Calculated properties

When ErFe6Ge6 (erbium iron germanide) in No. 191 is calculated with DFT-r2SCAN, the ΔHf is -0.2 eV atom⁻¹. We ran DFT-r2SCAN on AuIn intermetallic in No. 221 and found that its ΔHf is -0.1 eV atom⁻¹. In experiments on AuIn (phase not stated), the formation enthalpy is -10.8 kcal/mol (298.15 K). We ran DFT-r2SCAN on Cu2HgO4 in P-1 and found that its ΔHf is -0.5 eV atom⁻¹. We ran DFT-r2SCAN on α-NdB3O6 and found that its ΔHf is -3.0 eV atom⁻¹. When clinohedrite (CaZnSiO4·H2O) is calculated with DFT-r2SCAN, the ΔHf is -2.3 eV atom⁻¹. When MgZn4Se5 in P3m1 is calculated with r2SCAN+rVV10, the ΔHf is -0.9 eV atom⁻¹. We ran PBE0 on Ba8In8O19 in Cm and found that its ΔHf is -2.1 eV atom⁻¹. When Ta3Ni7 intermetallic in No. 12 is calculated with r2SCAN+rVV10, the ΔHf is -0.3 eV atom⁻¹.